Computed values

Task: estimate the DFT-r2SCAN result for ZrTi₂Nb (Pmma, no. 51).
Answer: zz component of the Zr electric-field-gradient tensor in its principal axis system 3.14 ×10²¹ V/m², (Vxx − Vyy)/Vzz at the Zr site 0.20, Zr NQCC (absolute value) 13.4 MHz, highest ν_NQR(Zr) 3.98 MHz, zz component of the Ti electric-field-gradient tensor in its principal axis system -1.06 ×10²¹ V/m² and (Vxx − Vyy)/Vzz at the Ti site 0.58

Task: estimate the DFT-r2SCAN result for CuScSe₂ (Pnma, no. 62).
Answer: zz component of the Cu electric-field-gradient tensor in its principal axis system -2.48 ×10²¹ V/m², (Vxx − Vyy)/Vzz at the Cu site 0.32, Cu NQCC (absolute value) 13.2 MHz, highest ν_NQR(Cu) 6.69 MHz, zz component of the Sc electric-field-gradient tensor in its principal axis system 0.39 ×10²¹ V/m² and (Vxx − Vyy)/Vzz at the Sc site 0.48

Q: What does r2SCAN+rVV10 give for CaMgBiI (R3̄m, no. 166)?
A: The zz component of the Ca electric-field-gradient tensor in its principal axis system is 0.28 ×10²¹ V/m², the (Vxx − Vyy)/Vzz at the Ca site is 0.00, the Ca NQCC (absolute value) is 0.277 MHz, the highest ν_NQR(Ca) is 0.059 MHz, the zz component of the Mg electric-field-gradient tensor in its principal axis system is 0.051 ×10²¹ V/m² and the (Vxx − Vyy)/Vzz at the Mg site is 0.00.

Q: What does DFT-r2SCAN give for Y5Ru4Pd (P4/mmm)?
A: The zz component of the Pd electric-field-gradient tensor in its principal axis system is -4.91 ×10²¹ V/m², the (Vxx − Vyy)/Vzz at the Pd site is 0.00, the Pd NQCC (absolute value) is 78.4 MHz and the highest ν_NQR(Pd) is 23.5 MHz.

Task: estimate the DFT-r2SCAN result for Rb₂B₁₂H₁₂ (Fm3̄, no. 202).
Answer: zz component of the Rb electric-field-gradient tensor in its principal axis system 0.00 ×10²¹ V/m², zz component of the B electric-field-gradient tensor in its principal axis system -0.72 ×10²¹ V/m², (Vxx − Vyy)/Vzz at the B site 0.06, B NQCC (absolute value) 0.706 MHz, highest ν_NQR(B) 0.353 MHz and zz component of the H electric-field-gradient tensor in its principal axis system 1.97 ×10²¹ V/m²

Q: What does DFT-r2SCAN give for ErRhGa (Pnma)?
A: The zz component of the Rh electric-field-gradient tensor in its principal axis system is 10.6 ×10²¹ V/m², the (Vxx − Vyy)/Vzz at the Rh site is 0.01, the zz component of the Ga electric-field-gradient tensor in its principal axis system is -5.15 ×10²¹ V/m², the (Vxx − Vyy)/Vzz at the Ga site is 0.96, the Ga NQCC (absolute value) is 21.3 MHz and the highest ν_NQR(Ga) is 12.2 MHz.

Task: estimate the DFT-r2SCAN result for MnNiAs₂ (Pmn2₁, no. 31).
Answer: zz component of the Mn electric-field-gradient tensor in its principal axis system 2.58 ×10²¹ V/m², (Vxx − Vyy)/Vzz at the Mn site 0.86, Mn NQCC (absolute value) 20.6 MHz, highest ν_NQR(Mn) 5.56 MHz, zz component of the Ni electric-field-gradient tensor in its principal axis system -1.56 ×10²¹ V/m² and (Vxx − Vyy)/Vzz at the Ni site 0.17

Task: estimate the r2SCAN+rVV10 result for CsTl₂InCl₆ (R3̄, no. 148).
Answer: zz component of the In electric-field-gradient tensor in its principal axis system -0.35 ×10²¹ V/m², (Vxx − Vyy)/Vzz at the In site 0.00, In NQCC (absolute value) 6.44 MHz, highest ν_NQR(In) 1.07 MHz, zz component of the Cl electric-field-gradient tensor in its principal axis system 10.1 ×10²¹ V/m² and (Vxx − Vyy)/Vzz at the Cl site 0.32

Q: What does DFT-r2SCAN give for LiAcSbH (P3m1)?
A: The zz component of the Sb electric-field-gradient tensor in its principal axis system is 1.12 ×10²¹ V/m², the (Vxx − Vyy)/Vzz at the Sb site is 0.00, the Sb NQCC (absolute value) is 14.6 MHz, the highest ν_NQR(Sb) is 4.39 MHz, the zz component of the H electric-field-gradient tensor in its principal axis system is -0.083 ×10²¹ V/m² and the (Vxx − Vyy)/Vzz at the H site is 0.00.

Q: What does DFT-r2SCAN give for Y₃MgSc₃Se₈ (R3̄m, no. 166)?
A: The zz component of the Sc electric-field-gradient tensor in its principal axis system is -0.18 ×10²¹ V/m², the (Vxx − Vyy)/Vzz at the Sc site is 0.06, the Sc NQCC (absolute value) is 0.956 MHz and the highest ν_NQR(Sc) is 0.205 MHz.

Task: estimate the DFT-r2SCAN result for BaPdO(AsO4) (C2/c).
Answer: zz component of the Ba electric-field-gradient tensor in its principal axis system 5.85 ×10²¹ V/m², (Vxx − Vyy)/Vzz at the Ba site 0.16, Ba NQCC (absolute value) 33.4 MHz, highest ν_NQR(Ba) 16.8 MHz, zz component of the As electric-field-gradient tensor in its principal axis system 6.63 ×10²¹ V/m² and (Vxx − Vyy)/Vzz at the As site 0.62

Q: What does r2SCAN+rVV10 give for K₂AuAsI₆ (R3, no. 146)?
A: The zz component of the As electric-field-gradient tensor in its principal axis system is -1.96 ×10²¹ V/m², the (Vxx − Vyy)/Vzz at the As site is 0.00, the As NQCC (absolute value) is 14.7 MHz and the highest ν_NQR(As) is 7.37 MHz.